At the r²SCAN+rVV10 level, Co₄PtAl₅ [P4/mmm] shows a calculated bandgap of 0.00 eV. According to HSE03, Mo₃IrPtAl₃ [P3] (P3 site ordering, fraction of unlike pairs = 58%) has a calculated bandgap of 0.00 eV. At the PBEsol+DMFT level, alpha-BFO (biaxial ε∥ = -2%, (11-20) plane) shows a calculated bandgap of 2.77 eV. According to vdW-DF-cx, MgZn₅O₆ [C222] (biaxial ε∥ = +1.6%, (010) plane) has a calculated bandgap of 1.15 eV. At the GW (G0W0@HSE06) level, Zr₂SnSSe₅ [P3m1] shows a calculated bandgap of 1.23 eV. At the PBEsol+DMFT level, MoCr₂AlC₂ [P6₃/mmc] shows a calculated bandgap of 0.00 eV. At the DFT-LDA level, Pd₄Cu₃Sn₂ [C2/m] shows a calculated bandgap of 0.00 eV. At the r²SCAN level, ZrCr₂B₄ [Immm] shows a calculated bandgap of 0.00 eV. At the HSE level, Mg₂Zn₃SeSTe₃ [C222₁] shows a calculated bandgap of 2.54 eV. According to DSH, C₂₀H₈S₂ [P2₁/c] (under 4 GPa) has a calculated bandgap of 3.22 eV. According to r²SCAN+rVV10, KMnCl3 [Pm-3m] (-2% biaxial strain in the (111) plane) has a calculated bandgap of 3.66 eV. At the rVV10 level, C₆H₈Al₂O₄ [P-1] (ε = +2% along [001], all other strain components zero) shows a calculated bandgap of 2.80 eV. At the r²SCAN level, V₄C₂InSn [P-6m2] (same cell size and shape as V₄C₂SnGe) shows a calculated bandgap of 0.00 eV. At the WC level, CaGa₂ [P6/mmm] shows a calculated bandgap of 0.00 eV. According to HSE, Zn₂Ga₂S₅ [P6₃/mmc] has a calculated bandgap of 1.98 eV. According to HSE, RbKNaSb [P-6m2] has a calculated bandgap of 0.85 eV. Experimentally, unstrained V2O5 (Pmmn) has a band gap of 2.35 eV. According to r²SCAN, V₂O₅ (vanadia) [Pbam] (+1.5% shear, axes [010] and [001]) has a calculated bandgap of 1.55 eV. At the SOGGA level, Zr₂AgAuCd₄ [Amm2] (same cell size and shape as Zr₂AgAuZn₄) shows a calculated bandgap of 0.00 eV. At the r²SCAN level, Sn3S [Pmm2] shows a calculated bandgap of 0.00 eV. At the B1WC level, C₂₀H₁₈ [C2] (biaxial ε∥ = +2.4%, (001) plane) shows a calculated bandgap of 4.04 eV. At the HSE level, SrC4O4 [I41/amd] (on the lattice of CaC4O4) shows a calculated bandgap of 5.44 eV. At the r²SCAN level, SnPbGe₄Si₁₀ [Amm2] (+1.5% biaxial (010) strain at constant perpendicular cell length) shows a calculated bandgap of 0.53 eV. According to HSE, Ba2SnAs2 [Immm] has a calculated bandgap of 0.00 eV. According to optB86b-vdW, UPdGe [P-62m] has a calculated bandgap of 0.00 eV.